Simulation summary

CsPdH (space group Cmcm)
functional: r²SCAN+rVV10
mean Bader charge (Cs): 0.72 e
mean Bader charge (Pd): -0.40 e
mean Bader charge (H): -0.32 e

TlThSe2Cl (space group P21/m)
functional: r²SCAN+rVV10
mean Bader charge (Tl): 0.65 e
mean Bader charge (Th): 2.31 e
mean Bader charge (Se): -1.13 e
mean Bader charge (Cl): -0.70 e

VOF2 (space group P31)
functional: r²SCAN+U
mean Bader charge (V): 2.30 e
mean Bader charge (O): -0.88 e
mean Bader charge (F): -0.71 e

ScBr4 (space group C2/m)
functional: r²SCAN+rVV10
mean Bader charge (Sc): 1.92 e
mean Bader charge (Br): -0.48 e

NiIrB (space group F-43m)
functional: r2SCAN
mean Bader charge (Ni): 0.26 e
mean Bader charge (Ir): -0.43 e
mean Bader charge (B): 0.17 e

U3Fe4Ge4 (space group Immm)
functional: r2SCAN
mean Bader charge (U): 1.31 e
mean Bader charge (Fe): -0.01 e
mean Bader charge (Ge): -0.97 e

Mn2OF3 (space group Amm2)
functional: r²SCAN+U
mean Bader charge (Mn): 1.79 e
mean Bader charge (O): -1.18 e
mean Bader charge (F): -0.80 e

CeMgInBr6 (space group P-31c)
functional: r²SCAN+U
mean Bader charge (Ce): 2.00 e
mean Bader charge (Mg): 1.72 e
mean Bader charge (In): 0.79 e
mean Bader charge (Br): -0.75 e

Mg15In4Ga (space group P4/mmm)
functional: r2SCAN
mean Bader charge (Mg): 1.12 e
mean Bader charge (In): -3.35 e
mean Bader charge (Ga): -3.42 e

CsSiH5 (space group Imma)
functional: r2SCAN
mean Bader charge (Cs): 0.85 e
mean Bader charge (Si): 2.70 e
mean Bader charge (H): -0.71 e

LaAuGe (space group P-6m2)
functional: r2SCAN
mean Bader charge (La): 1.65 e
mean Bader charge (Au): -1.11 e
mean Bader charge (Ge): -0.54 e

Ga2SeS (space group P-3m1)
functional: r²SCAN+rVV10
mean Bader charge (Ga): 0.81 e
mean Bader charge (Se): -0.73 e
mean Bader charge (S): -0.89 e

Ba4Pt2Zn (space group Cm)
functional: r2SCAN
mean Bader charge (Ba): 1.05 e
mean Bader charge (Pt): -1.64 e
mean Bader charge (Zn): -0.94 e

RhZn13 (space group C2/m)
functional: r2SCAN
mean Bader charge (Rh): -0.92 e
mean Bader charge (Zn): 0.07 e

GdPtSn (space group Pnma)
functional: r2SCAN
mean Bader charge (Gd): 1.62 e
mean Bader charge (Pt): -1.69 e
mean Bader charge (Sn): 0.07 e

VNiPd2 (space group I4/mmm)
functional: r2SCAN
mean Bader charge (V): 1.24 e
mean Bader charge (Ni): -0.11 e
mean Bader charge (Pd): -0.57 e

ordered CoIn0.2Al0.8 (space group P4/mmm)
functional: r2SCAN
mean Bader charge (Co): -1.64 e
mean Bader charge (In): 0.29 e
mean Bader charge (Al): 1.97 e

AgPd3Te6 (space group R3)
functional: r²SCAN+rVV10
mean Bader charge (Ag): 0.14 e
mean Bader charge (Pd): -0.14 e
mean Bader charge (Te): 0.05 e

Sc4IrBi2 (space group I4/mcm)
functional: r2SCAN
mean Bader charge (Sc): 1.49 e
mean Bader charge (Ir): -2.62 e
mean Bader charge (Bi): -1.67 e

BaLa2MgCo (space group P4/mmm)
functional: r2SCAN
mean Bader charge (Ba): 0.63 e
mean Bader charge (La): 0.58 e
mean Bader charge (Mg): 0.75 e
mean Bader charge (Co): -2.53 e

Rb3K2NpO6 (space group C2/m)
functional: r2SCAN
mean Bader charge (Rb): 0.83 e
mean Bader charge (K): 0.83 e
mean Bader charge (Np): 2.86 e
mean Bader charge (O): -1.17 e

FeSbSe (space group P21/c)
functional: r2SCAN
mean Bader charge (Fe): 0.25 e
mean Bader charge (Sb): 0.30 e
mean Bader charge (Se): -0.55 e

RbCuWS4 (space group P21/m)
functional: r²SCAN+rVV10
mean Bader charge (Rb): 0.85 e
mean Bader charge (Cu): 0.52 e
mean Bader charge (W): 1.75 e
mean Bader charge (S): -0.78 e

Tl3Mn2PaTe6 (space group C2/m)
functional: r²SCAN+rVV10
mean Bader charge (Tl): 0.46 e
mean Bader charge (Mn): 1.02 e
mean Bader charge (Pa): 1.89 e
mean Bader charge (Te): -0.88 e

BaPu2O4 (space group Fd-3m)
functional: r²SCAN+U
mean Bader charge (Ba): 1.54 e
mean Bader charge (Pu): 2.03 e
mean Bader charge (O): -1.40 e

CaLaCuS3 (space group Pnma)
functional: r2SCAN
mean Bader charge (Ca): 1.54 e
mean Bader charge (La): 1.88 e
mean Bader charge (Cu): 0.45 e
mean Bader charge (S): -1.29 e

ScNbPd14 (space group P4/mmm)
functional: r2SCAN
mean Bader charge (Sc): 1.66 e
mean Bader charge (Nb): 1.57 e
mean Bader charge (Pd): -0.23 e

La6CoZnIn2 (space group R-3)
functional: r2SCAN
mean Bader charge (La): 0.83 e
mean Bader charge (Co): -1.13 e
mean Bader charge (Zn): -1.26 e
mean Bader charge (In): -1.30 e

La6CoIrPt2 (space group R3)
functional: r2SCAN
mean Bader charge (La): 1.24 e
mean Bader charge (Co): -1.60 e
mean Bader charge (Ir): -1.99 e
mean Bader charge (Pt): -1.92 e

Y4As3 (space group R-3m)
functional: r²SCAN+rVV10
mean Bader charge (Y): 1.44 e
mean Bader charge (As): -1.92 e

CrHBr4 (space group C2/c)
functional: r²SCAN+U+rVV10
mean Bader charge (Cr): 1.49 e
mean Bader charge (H): 0.29 e
mean Bader charge (Br): -0.44 e

Mg3AlSn2 (space group Cmmm)
functional: r2SCAN
mean Bader charge (Mg): 1.48 e
mean Bader charge (Al): -0.90 e
mean Bader charge (Sn): -1.77 e